## Y2RuGa4Ge2 in I4/mmm
r2SCAN results
electrons per atom (filled shells, Y 4d): 2.2
band centre from the Fermi level (filled shells, Y 4d): -2.60 eV
electrons per atom (filled shells, Ru 4d): 7.6
band centre from the Fermi level (filled shells, Ru 4d): -2.45 eV
electrons per atom (filled shells, Ga 4s): 1.0
band centre from the Fermi level (filled shells, Ga 4s): -6.73 eV

## Ti5WC6 in C2/m
r2SCAN results
electrons per atom (filled shells, Ti 3d): 2.7
electrons per atom (filled shells, W 5d): 4.5
electrons per atom (filled shells, C 2p): 3.4
band centre from the Fermi level (filled shells, C 2p): -3.86 eV

## BaAu2Ga in Pmmn
r2SCAN results
electrons per atom (filled shells, Ga 4p): 2.6
band centre from the Fermi level (filled shells, Ga 4p): -2.95 eV

## KSrMoCl6 in P-31c
r2SCAN+U+rVV10 results
electrons per atom (filled shells, K 3p): 6.0
band centre from the valence band top (filled shells, K 3p): -11.79 eV
electrons per atom (filled shells, Mo 4d): 4.5
band centre from the valence band top (filled shells, Mo 4d): -2.43 eV
electrons per atom (filled shells, Cl 3p): 5.6
band centre from the valence band top (filled shells, Cl 3p): -2.05 eV

## Ca8Ir2Pd in Cm
r2SCAN results
electrons per atom (filled shells, Ir 5d): 8.9
band centre from the Fermi level (filled shells, Ir 5d): -1.90 eV
electrons per atom (filled shells, Pd 4d): 9.7
band centre from the Fermi level (filled shells, Pd 4d): -2.70 eV

## Ni3AgSi6 in R-3m
r2SCAN results
electrons per atom (filled shells, Ni 3d): 8.9
band centre from the Fermi level (filled shells, Ni 3d): -3.72 eV
electrons per atom (filled shells, Ag 4d): 9.7
band centre from the Fermi level (filled shells, Ag 4d): -5.36 eV
electrons per atom (filled shells, Si 3p): 2.9
band centre from the Fermi level (filled shells, Si 3p): -4.91 eV

## RbNaCN2 in P2/c
r2SCAN results
electrons per atom (filled shells, Rb 4p): 6.0
band centre from the valence band top (filled shells, Rb 4p): -10.70 eV
electrons per atom (filled shells, C 2p): 2.0
band centre from the valence band top (filled shells, C 2p): -4.50 eV
electrons per atom (filled shells, N 2p): 4.1
band centre from the valence band top (filled shells, N 2p): -2.56 eV

## Y2Cu3InGa4 in P-4m2
r2SCAN results
electrons per atom (filled shells, Y 4d): 2.1
band centre from the Fermi level (filled shells, Y 4d): -2.30 eV
electrons per atom (filled shells, Cu 3d): 9.7
band centre from the Fermi level (filled shells, Cu 3d): -3.45 eV
electrons per atom (filled shells, In 5s): 0.9
band centre from the Fermi level (filled shells, In 5s): -6.75 eV